{"compound": "melt-quenched amorphous Ti–Pb–O (27.3 at.% Ti, 9.1 at.% Pb and 63.6 at.% O)", "method": "r2SCAN with HSE06's shift", "remark": "a learned potential made the glass", "computed band gap energy by the Tauc method [eV]": 3.57, "n (λ = 633 nm)": 2.426}
{"compound": "melt-quenched amorphous SnTeSe (atomic ratio Sn:Te:Se = 11:44:45)", "method": "r2SCAN+rVV10", "remark": "a learned potential made the glass", "mass density ρm [g/cc]": 5.165, "Young modulus [GPa]": 17.2, "average number of nearest neighbors per atom": 2.37, "average nearest-neighbor bond length [Å]": 2.641, "ΔE_form [eV per atom]": -0.0168}
{"compound": "melt-quenched amorphous Si–Y–O–N (23.7 at.% Si, 15.2 at.% Y, 42.8 at.% O and 18.3 at.% N)", "method": "r2SCAN meta-GGA", "remark": "a learned potential made the glass", "total dielectric constant (electronic + ionic)": 11.2}
{"compound": "a-FeMoB (atomic ratio Fe:Mo:B = 64:13:23)", "method": "r2SCAN meta-GGA", "remark": "a learned potential made the glass", "mass density ρm [g/cc]": 7.719, "average number of nearest neighbors per atom": 12.2, "average nearest-neighbor bond length [Å]": 2.503, "ΔE_form [eV per atom]": 0.0594}
{"compound": "amorphous As5S70Se25", "method": "r2SCAN meta-GGA", "remark": "a learned potential made the glass", "total dielectric constant (electronic + ionic)": 5.67}
{"compound": "melt-quenched amorphous Si–K–Mg–O (28.5 at.% Si, 5.2 at.% K, 3.3 at.% Mg and 63 at.% O)", "method": "r2SCAN with HSE06's shift", "remark": "a learned potential made the glass", "computed band gap energy by the Tauc method [eV]": 6.66, "n (λ = 633 nm)": 1.496}
{"compound": "amorphous Si70B30 oxide", "method": "r2SCAN+rVV10", "remark": "a learned potential made the glass", "mass density ρm [g/cc]": 2.128, "Young modulus [GPa]": 52.8, "mean cation coordination number": 3.69, "average nearest-neighbor bond length [Å]": 1.558, "ΔE_form [eV per atom]": -2.85}
{"compound": "amorphous Si45Y35B20 oxide", "method": "r2SCAN+rVV10", "remark": "a learned potential made the glass", "mass density ρm [g/cc]": 3.516, "Young modulus [GPa]": 82.9, "mean cation coordination number": 4.77, "average nearest-neighbor bond length [Å]": 1.938, "ΔE_form [eV per atom]": -3.22}
{"compound": "melt-quenched amorphous Si–Zr–B–O–N (26.8 at.% Si, 9.3 at.% Zr, 2.7 at.% B, 30.6 at.% O and 30.6 at.% N)", "method": "r2SCAN with HSE06's shift", "remark": "a learned potential made the glass", "computed band gap energy by the Tauc method [eV]": 3.88, "n (λ = 633 nm)": 1.976}
{"compound": "melt-quenched amorphous GeSbSe (atomic ratio Ge:Sb:Se = 20:14:66)", "method": "r2SCAN+rVV10", "remark": "a learned potential made the glass", "mass density ρm [g/cc]": 4.490, "Young modulus [GPa]": 15.6, "average number of nearest neighbors per atom": 2.56, "average nearest-neighbor bond length [Å]": 2.461, "ΔE_form [eV per atom]": -0.194}
{"compound": "melt-quenched amorphous Si–K–B–O (21.9 at.% Si, 12.1 at.% K, 6.5 at.% B and 59.5 at.% O)", "method": "r2SCAN meta-GGA", "remark": "a learned potential made the glass", "total dielectric constant (electronic + ionic)": 6.01}
{"compound": "melt-quenched amorphous Zr–Si–Hf–Ti–O (13.7 at.% Zr, 9.7 at.% Si, 8.3 at.% Hf, 1.7 at.% Ti and 66.7 at.% O)", "method": "r2SCAN meta-GGA", "remark": "a learned potential made the glass", "total dielectric constant (electronic + ionic)": 14.3}
{"compound": "melt-quenched amorphous Si–B–Mg–O–N (22.8 at.% Si, 14.8 at.% B, 4.6 at.% Mg, 28.9 at.% O and 28.9 at.% N)", "method": "r2SCAN+rVV10", "remark": "a learned potential made the glass", "mass density ρm [g/cc]": 2.471, "Young modulus [GPa]": 115, "mean cation coordination number": 3.66, "average nearest-neighbor bond length [Å]": 1.669, "ΔE_form [eV per atom]": -1.85}
{"compound": "melt-quenched amorphous Si–Al–Y–O–N (21 at.% Si, 10.3 at.% Al, 6.9 at.% Y, 49.4 at.% O and 12.3 at.% N)", "method": "r2SCAN meta-GGA", "remark": "a learned potential made the glass", "energy of formation per atom [eV per atom]": -2.706}
{"compound": "melt-quenched amorphous GeAsTeS (atomic ratio Ge:As:Te:S = 37:22:30:11)", "method": "r2SCAN meta-GGA", "remark": "a learned potential made the glass", "total dielectric constant (electronic + ionic)": 19.2}
{"compound": "amorphous La61Zr39 oxide", "method": "r2SCAN meta-GGA", "remark": "a learned potential made the glass", "total dielectric constant (electronic + ionic)": 26.6}
{"compound": "amorphous Si85B15 oxynitride with 58% N", "method": "r2SCAN meta-GGA", "remark": "a learned potential made the glass", "total dielectric constant (electronic + ionic)": 6.16}
{"compound": "amorphous Ge48Se47Te5", "method": "r2SCAN with HSE06's shift", "remark": "a learned potential made the glass; this method failed a lab check: Tauc gap, between like materials", "computed band gap energy by the Tauc method [eV]": 0.861}
{"compound": "melt-quenched amorphous B–Si–O–N (18.6 at.% B, 18.6 at.% Si, 57.7 at.% O and 5 at.% N)", "method": "r2SCAN with HSE06's shift", "remark": "a learned potential made the glass", "computed band gap energy by the Tauc method [eV]": 6.50, "n (λ = 633 nm)": 1.503}
{"compound": "melt-quenched amorphous Zr–Pb–Ti–O (19.2 at.% Zr, 8.7 at.% Pb, 8.3 at.% Ti and 63.8 at.% O)", "method": "r2SCAN+rVV10", "remark": "a learned potential made the glass", "mass density ρm [g/cc]": 5.870, "Young modulus [GPa]": 84.8, "mean cation coordination number": 5.88, "average nearest-neighbor bond length [Å]": 2.175, "ΔE_form [eV per atom]": -3.14}
{"compound": "amorphous Fe69B31", "method": "r2SCAN meta-GGA", "remark": "a learned potential made the glass", "mass density ρm [g/cc]": 7.117, "average number of nearest neighbors per atom": 11.8, "average nearest-neighbor bond length [Å]": 2.399, "ΔE_form [eV per atom]": -0.0218}
{"compound": "melt-quenched amorphous B–Y–Si–P–O (14.6 at.% B, 11.2 at.% Y, 9.7 at.% Si, 1.9 at.% P and 62.7 at.% O)", "method": "r2SCAN+rVV10", "remark": "a learned potential made the glass", "mass density ρm [g/cc]": 3.396, "Young modulus [GPa]": 80.1, "mean cation coordination number": 4.56, "average nearest-neighbor bond length [Å]": 1.885, "ΔE_form [eV per atom]": -3.07}
{"compound": "melt-quenched amorphous Si–P–Ca–O (23.4 at.% Si, 5.8 at.% P, 4.8 at.% Ca and 66 at.% O)", "method": "r2SCAN meta-GGA", "remark": "a learned potential made the glass", "total dielectric constant (electronic + ionic)": 5.22}
{"compound": "amorphous Hf81Lu19 oxynitride with 50% N", "method": "r2SCAN with HSE06's shift", "remark": "a learned potential made the glass", "computed band gap energy by the Tauc method [eV]": 3.25, "n (λ = 633 nm)": 2.416}
{"compound": "a-TaMoB (atomic ratio Ta:Mo:B = 50:13:37)", "method": "r2SCAN meta-GGA", "remark": "a learned potential made the glass", "mass density ρm [g/cc]": 13.19, "average number of nearest neighbors per atom": 11.5, "average nearest-neighbor bond length [Å]": 2.679, "ΔE_form [eV per atom]": -0.249}
{"compound": "amorphous As50In11Te39", "method": "r2SCAN with HSE06's shift", "remark": "a learned potential made the glass", "n (λ = 1550 nm)": 4.240}
{"compound": "melt-quenched amorphous SnGe5SbTe3", "method": "r2SCAN with HSE06's shift", "remark": "a learned potential made the glass; this method failed a lab check: Tauc gap, between like materials", "computed band gap energy by the Tauc method [eV]": 0.251}
{"compound": "amorphous Si83Al17 oxide", "method": "r2SCAN meta-GGA", "remark": "a learned potential made the glass", "total dielectric constant (electronic + ionic)": 4.25}
{"compound": "melt-quenched amorphous Zn–W–Si–O (29.6 at.% Zn, 8.1 at.% W, 2.8 at.% Si and 59.5 at.% O)", "method": "r2SCAN+rVV10", "remark": "a learned potential made the glass", "mass density ρm [g/cc]": 5.760, "Young modulus [GPa]": 68.1, "mean cation coordination number": 4.44, "average nearest-neighbor bond length [Å]": 1.930, "ΔE_form [eV per atom]": -1.91}
{"compound": "melt-quenched amorphous Ti–Pb–O (26.7 at.% Ti, 9.9 at.% Pb and 63.4 at.% O)", "method": "r2SCAN+rVV10", "remark": "a learned potential made the glass", "mass density ρm [g/cc]": 5.509, "Young modulus [GPa]": 83.9, "mean cation coordination number": 5.70, "average nearest-neighbor bond length [Å]": 2.114, "ΔE_form [eV per atom]": -2.92}
{"compound": "melt-quenched amorphous AsSbSe (atomic ratio As:Sb:Se = 27:20:53)", "method": "r2SCAN with HSE06's shift", "remark": "a learned potential made the glass; this method failed a lab check: Tauc gap, between like materials", "computed band gap energy by the Tauc method [eV]": 1.29}
{"compound": "melt-quenched amorphous La–Ba–Hf–O (29 at.% La, 8.2 at.% Ba, 3.7 at.% Hf and 59.1 at.% O)", "method": "r2SCAN with HSE06's shift", "remark": "a learned potential made the glass", "computed band gap energy by the Tauc method [eV]": 4.65, "n (λ = 633 nm)": 2.040}